compound & space group & system & theory & remark & result \\
\hline
adatom of aluminum on the D022 Al$_{3}$Nb(110) surface whose top layer is aluminum & - & lowest-energy termination, no surface reconstruction & r2SCAN + transition-state theory with r2SCAN vibrations & this method missed its lab check on pure metals' adatoms & log10 of the single-defect diffusivity transverse to [$\bar{1}$10] in cm² s⁻¹ at 300 °C -11.0; decimal logarithm of the thickness-weighted surface mass diffusivity δD in cm³/s at 100 °C, across [$\bar{1}$10], in the stoichiometric crystal -31.8; decimal logarithm of the thickness-weighted surface mass diffusivity δD in cm³/s at 300 °C, across [$\bar{1}$10], in the stoichiometric crystal -23.7; decimal logarithm of the thickness-weighted surface mass diffusivity δD in cm³/s at 400 °C, across [$\bar{1}$10], in the stoichiometric crystal -21.5 \\
amorphous oxide with a metal composition of In:Ga:Zn = 2:1:3 & - & Ga atom (bonded to 5 O at 1.86 to 2.33 Å), pristine, quenched model 1 & LAK on r2SCAN geometries & such values missed their lab check; a learned potential made the glass & NQCC C_Q for Ga-71 -16.7 MHz \\
gas-phase dissociative ionization e⁻ + ZnH(SiMe3) → ZnH⁺ + SiMe3 + 2 e⁻ & - & - & B2GP-PLYP-D3(BJ)//ωB97X-D3(BJ) & not checked against measurements & E$_{th}$ (thermochemical, 0 K) 10.72 eV \\
amorphous In-Ga oxide (In:Ga = 1:5) & - & O atom (bonded to 3 Ga; 3.61 Å from the defect) at an O vacancy holding one H (charge -1; as H on metal; the missing O was bonded to 3 Ga; nearest metals Ga at 1.9 Å, Ga at 2.0 Å, Ga at 2.6 Å, Ga at 3.2 Å and Ga at 3.4 Å) & HSE06 on r2SCAN geometries & such values missed their lab check; a learned potential made the glass; metals trap two of the electrons, and in HSE06 such forms are almost never as stable as charge +1 & C_Q (e²qQ/h) of ¹⁷O 4.39 MHz \\
amorphous InGaZnO4 & - & O atom (bonded to 2 In and 1 Ga; 2.74 Å from the defect) at an O vacancy (charge +2; the missing O was bonded to 2 Ga and 1 Zn; nearest metals Zn at 1.6 Å, Ga at 2.3 Å, Ga at 2.3 Å, Ga at 2.6 Å and Ga at 3.2 Å) & r2SCAN & such values missed their lab check; a learned potential made the glass & C_Q (e²qQ/h) of ¹⁷O 3.95 MHz; asymmetry η$_{Q}$ of the quadrupole coupling tensor 0.63 \\
bare W(110) & - & C atom (bonded to O and Ru, and to 3 W of the surface; one of 3 alike) of intact adsorbed tricarbonyl(2,3-dimethylbutadiene)ruthenium, coverage 0.88 per nm² & r2SCAN ΔSCF on r2SCAN+rVV10 geometries & not checked against measurements; at best metastable, as a reacted form is lower & C 1s CLS with the bare-surface work function added, vs. gaseous Ru(dmbd)(CO)$_{3}$ (C site bonded to O and Ru) -3.36 eV; initial-state part of the C 1s shift (relative to C bonded to O and Ru in gaseous Ru(dmbd)(CO)3, after adding the adsorbate-free surface's work function) 0.10 eV; final-state (screening) part of the C 1s shift (relative to C bonded to O and Ru in gaseous Ru(dmbd)(CO)3, after adding the adsorbate-free surface's work function) -3.46 eV \\
monoclinic Al$_{7}$BN$_{8}$ & Cm, no. 8 & Hf$_\text{Al}$ center, ordered-alloy cell, site 4b, N coordination number 4, mean interatomic distance to these N atoms 1.90 Å & r2SCAN with HSE06 band edges & a lower state may be missing; such peaks were too low in GaN; this method missed its lab check on levels & vertical emission energy for radiative hole capture by the 0 state 2.66 eV \\
ClF$_{3}$ adsorption on TiN(111) carrying a complete O overlayer in the positions of the next N plane & - & 1.08 intact molecules per nm² & r2SCAN+rVV10 & an idealized termination; at best metastable, as a reacted form is lower in r2SCAN+rVV10 & slab deformation energy 0.02 eV; E$_{def}$(adsorbate) 0.01 eV; adsorbate-surface interaction energy E$_{int}$ at the adsorbed geometry -0.40 eV; nonlocal dispersion contribution to the adsorption energy -0.20 eV; zero-point vibrational energy difference upon adsorption 0.01 eV; highest normal-mode wavenumber of the adsorbate in the harmonic approximation 698 cm-1 \\